Compound & Case & Method & Remark & Result \\
\hline
(101) face of alpha-cristobalite SiO2 carrying 4.9 hydroxyls per square nanometre as single silanols & C atom (in C10H24N3W; bonded to 3 H and N; one of 2 alike) of the adsorbed product of the step O-H* + W(NtBu)2(NMe2)2 → O-W(NtBu)2(NMe2)* + HNMe2, 0.61 nm⁻² coverage & r²SCAN ΔSCF on r²SCAN+rVV10 geometries & not checked against measurements; the product may have lower forms & core-level C 1s binding-energy shift (relative to C bonded to 3 H and N in gaseous W(NtBu)2(NMe2)2) 0.36 eV; initial-state part of the C 1s shift (relative to C bonded to 3 H and N in gaseous W(NtBu)2(NMe2)2) 0.85 eV; final-state (screening) part of the C 1s shift (relative to C bonded to 3 H and N in gaseous W(NtBu)2(NMe2)2) -0.49 eV \\
bare, unpassivated (110) RuAl & C atom (in C8H24N4Ta; bonded to 3 H and N; one of 8 alike) of reacted Ta(NMe2)5 (split into C8H24N4Ta (on Al and Ru), C2H5N (on Al and Ru) and H (on Ru)), 1.00 nm⁻² coverage & RPBE ΔSCF on r²SCAN+rVV10 geometries & not checked against measurements; other products may be lower & core-level C 1s binding-energy shift (relative to C bonded to 3 H and N in gaseous Ta(NMe2)5, after adding the adsorbate-free surface's work function) -0.53 eV \\
bare Mo(110) slab & C atom (in C4H4S; bonded to H and 2 C, and to Mo of the surface; C-C 1.43 to 1.44 Å, C-surface Mo 2.25 Å) of reacted thiophene (rearranged), 0.89 nm⁻² coverage & RPBE ΔSCF on r²SCAN+rVV10 geometries & not checked against measurements; other products may be lower & core-level C 1s binding-energy shift (relative to C bonded to H and 2 C in gaseous thiophene, after adding the adsorbate-free surface's work function) -1.64 eV \\
hydroxylated α-Al2O3(0001) (15.3 bridging OH/nm²) & C atom (in C6H16HfN2; bonded to 3 H and N; one of 2 alike) of the adsorbed product of the step O-H* + O-Hf(NEtMe)3* → (O)2Hf(NEtMe)2* + HNEtMe (earlier: Hf(NEtMe)4 binds at O-H and loses NEtMe as HNEtMe), 0.73 nm⁻² coverage & HSE06 ΔSCF on r²SCAN+rVV10 geometries & not checked against measurements; the product may have lower forms & core-level C 1s binding-energy shift (relative to C bonded to 3 H and N in gaseous Hf(NEtMe)4) -1.08 eV \\
β-Si3N4 (0001) facet functionalized with NH2 at 6.0/nm² and NH at 6.0/nm² & C atom (in CH5GaN; bonded to 3 H and Ga) of the adsorbed product of the step N-GaMe2* + NH3 → N-GaMe(NH2)* + CH4 (earlier: GaMe3 binds at N-H and loses Me as CH4), 0.67 nm⁻² coverage & PBEsol ΔSCF on r²SCAN+rVV10 geometries & not checked against measurements; the product may have lower forms & core-level C 1s binding-energy shift (relative to C bonded to 3 H and Ga in gaseous GaMe3) -1.71 eV \\
fluorinated monoclinic HfO2(-111), with 18.3 F per nm² & C atom (bonded to O and 2 C; one of 2 alike) of intact adsorbed hexafluoroacetylacetone (enol), coverage 0.76 per nm² & HSE06 ΔSCF on r²SCAN+rVV10 geometries & not checked against measurements; the surface is metastable, as it has a lower form; a bond of the surface opens & core-level C 1s binding-energy shift (relative to C bonded to O and 2 C in gaseous Hhfac, 1.31, 1.36 and 1.52 Å from its heavy neighbours) 0.16 eV \\
1 ML H(fcc)/Ru(0001) & C atom (bonded to 2 C, and to 2 Ru of the surface) of intact adsorbed 3-hexyne, 0.99 nm⁻² coverage & PBEsol ΔSCF on r²SCAN+rVV10 geometries & not checked against measurements; at best metastable, as a reacted form is lower; a bond of the surface opens & core-level C 1s binding-energy shift (relative to C bonded to 2 C in gaseous hexyne, after adding the adsorbate-free surface's work function) -0.93 eV \\
bare Ir(111) & C atom (bonded to 2 H and 2 C) of intact adsorbed EtCOOH, coverage 0.98 per nm² & r²SCAN ΔSCF on r²SCAN+rVV10 geometries & not checked against measurements; the hole is probably overscreened in this small cell; a charge-transfer final state, so the main line may lie higher & core-level C 1s binding-energy shift (relative to C bonded to 2 H and 2 C in gaseous EtCOOH, after adding the adsorbate-free surface's work function) -0.23 eV; final-state (screening) part of the C 1s shift (relative to C bonded to 2 H and 2 C in gaseous EtCOOH, after adding the adsorbate-free surface's work function) -1.58 eV \\